First-principles data

According to r²SCAN+U, triclinic titanium tantalum oxide TiTaO$_3$ (P1) has a formation energy of -2.89 eV/atom.